orthorhombic NiBi2O6 in Pnnm was studied in HSE, where its density of states N(E) averaged over approximately E_F ± 0.4 eV equals 0.189 states/eV per atom.
monoclinic In2Ga3N3As2(010) surface in Cm (5.4 Å thick film) was studied in r²SCAN, where its surface energy γ equals 0.79 J/m2.